Calculated properties

Formula, Space group, Case, Theory, Result
Al3InPAs3, "Amm2, orthorhombic", "neutral point defect As_In, 32 atoms per supercell", PBE, calculated widest gap near the Fermi level 0.353 eV; calculated gap between filled and empty levels 0.353 eV
AgHgTeI, "Pmma, orthorhombic", -, PET-OMAD-S (machine-learned potential), formation energy -0.2 eV per atom
SrPbZrTiO6, "I-4, tetragonal", "(100) surface plane, film thickness 11.4 Å", r2SCAN, calculated band gap 2.9 eV
Li3Ag3Sn2, "Pmm2, orthorhombic", -, PBE, density of states within about 0.4 eV of the Fermi level 0.272 states/eV per atom
cotunnite-type SnCl2, "Pnma, orthorhombic", "point defect Al_Sn, dopant: Al, 12.5%", LDA, net spin moment of the cell 0.995 μB; largest spin moment on one atom 0.141 μB
chalcopyrite MgSiP2, I-42d, "(110) surface, 4.1 Å film", LDA, ionization energy 5.9 eV
phenacite-type Ge3N4, -, -, MS2, calculated widest gap near the Fermi level 2.115 eV; calculated gap between filled and empty levels 2.115 eV
Hf3ZrO8, "Pmm2, orthorhombic", "point defect Y_Hf (site 2 of 2), substitution level 1/6", r2SCAN, largest spin moment on one atom 0.082 μB